Simulation summary

HSE06 gives the (11-20) surface of CsIBr2 (space group R-3m) (12.8 Å film) a calculated Eg^dir of 3.155 eV. PBEsol gives As1 N1 Zr2 (space group P4/mmm) a stiffness matrix element C13 of 57.27 GPa, a stiffness matrix element C33 of 388.1 GPa, a stiffness matrix element C44 of 55.37 GPa, a Poisson's ratio νH in the Hill approximation of 0.270, an aggregate compressional wave velocity VP of 6.387 km s⁻¹ and a polycrystalline transverse sound velocity of 3.583 km s⁻¹.